vdW-DF2 run on tetragonal Rb2NbO3F in I4mm, tetragonal (remark: doubtful) finished: mean electron effective mass = 0.48 electron masses
DFT (r2SCAN) run on rhombohedral Pb2Y2ZnW2O12 in R-3, rhombohedral, (0001) biaxial strain, ε_∥ = +1%, ε_⊥ = 0 finished: mean electron effective mass = 1.95 electron masses
DFT (PBEsol) run on monoclinic BeAs2 in C2/c, monoclinic (remark: doubtful: the gap is so narrow that the bands may be inverted) finished: mean electron effective mass = 0.13 electron masses
hybrid DFT (HSE06) run on rhombohedral Li2SnF6 in R3, rhombohedral finished: mean electron effective mass = 0.81 electron masses
mBEEF run on tetragonal Zn2SiTe4 in I-42m, tetragonal (remark: doubtful) finished: mean electron effective mass = 0.67 electron masses
DFT (r2SCAN) run on monoclinic Ag2CdGeS3Se in Cm, monoclinic finished: mean electron effective mass = 0.14 electron masses
rev-vdW-DF2 run on tetragonal BiFeO3 in P4mm, tetragonal finished: mean electron effective mass = 1.70 electron masses
DFT (LDA) run on tetragonal CuPS3 in P42/mnm, tetragonal, under an applied pressure of 3 GPa (remark: doubtful: the result may have an error that comes from the set-up or the analysis) finished: mean electron effective mass = 4.96 electron masses
DFT (r2SCAN) run on monoclinic ordered In0.125Ga0.125Al0.75As in Cm, monoclinic finished: mean electron effective mass = 0.18 electron masses
HSE06+D3 run on C16H11N3 in P-1, at 2 GPa (remark: doubtful) finished: mean electron effective mass = 4.75 electron masses
DFT (PBEsol) run on ordered As2S1.5Te1.5, two-dimensional structure, +3% equibiaxial in-plane strain finished: mean electron effective mass = 0.12 electron masses
DFT (PBEsol) run on monoclinic CdBH5 in C2/c, monoclinic finished: mean electron effective mass = 0.54 electron masses